First-principles data

Compound & System & Functional & Lowest optical phonon at the zone centre (negative if imaginary) [cm⁻¹] \\
\hline
thortveitite-type Mg$_{2}$As$_{2}$O$_{7}$ & +1.5% biaxial strain in the (010) plane & PBE & -98.15 \\